Simulation summary

Compound	Symmetry	System	Theory	Result	expt.
Sn2RhIrMg4	P-6m2, #187	-	optB88-vdW	average DOS within approximately ±0.2 eV of the Fermi level 0.392 states/eV per atom	-
NiPt2Ti	P4/mmm, #123	-	optPBE-vdW	average DOS within approximately ±0.2 eV of the Fermi level 0.387 states/eV per atom; Fermi-surface average of vF 2.421 10⁵ m/s	-
D019 Mn3Ge	-	-2.4% (11-20) biaxial strain	r²SCAN	average DOS within approximately ±0.2 eV of the Fermi level 0.602 states/eV per atom; spin polarization P close to the Fermi level -9.32 %; maximum spin magnetic moment on a single atom 3.421 μB; strain energy 7.379 meV/atom; average in-plane stress (tensile positive) -3.805 GPa	unstrained Mn3Ge (hexagonal, P63/mmc): ordered moment = 2 μB (for Mn, neutron diffraction)
Ga2NSb	Pmc21	+2.4% uniaxial strain along [100], other dimensions held	r²SCAN+SOC	average DOS within approximately ±0.2 eV of the Fermi level 0.150 states/eV per atom	-
Cu4PtBa	P-6m2, #187	-	GGA-PBEsol	average DOS within approximately ±0.2 eV of the Fermi level 0.289 states/eV per atom; Voigt–Reuss–Hill shear modulus 39.34 GPa; modulus of elasticity (Hill average) 104.8 GPa; C11 136.4 GPa; C12 74.16 GPa; C13 85.84 GPa	-
AuCd3Ba2Ge4	C222, #21	-	LDA	average DOS within approximately ±0.2 eV of the Fermi level 0.194 states/eV per atom	-
V4WMn	F-43m, #216	-	AM05	average DOS within approximately ±0.2 eV of the Fermi level 0.898 states/eV per atom; spin polarization P close to the Fermi level 61.57 %; maximum spin magnetic moment on a single atom 2.591 μB	-
AlW2	I4/mcm, #140	-	TM	average DOS within approximately ±0.2 eV of the Fermi level 0.591 states/eV per atom	-
WMoRu2	Pmmm	-	HSE	average DOS within approximately ±0.2 eV of the Fermi level 0.823 states/eV per atom; Fermi-surface average of vF 6.129 10⁵ m/s; Voigt–Reuss–Hill shear modulus 121.8 GPa; modulus of elasticity (Hill average) 325.1 GPa; Poisson's ratio νH in the Hill approximation 0.335; longitudinal sound velocity vl (polycrystalline) 5.945 km/s	-
MoW5	P4/mmm, #123	-	vdW-DF2	average DOS within approximately ±0.2 eV of the Fermi level 0.531 states/eV per atom	-
GaNi2Ge	P6_3/mmc, #194	-	LDA	average DOS within approximately ±0.2 eV of the Fermi level 0.312 states/eV per atom	-
Ca2CuO3	Immm	-1% biaxial strain in the (100) plane	GGA-PBEsol	average DOS within approximately ±0.2 eV of the Fermi level 0.114 states/eV per atom; strain energy 2.927 meV/atom; average in-plane stress (tensile positive) -3.901 GPa	-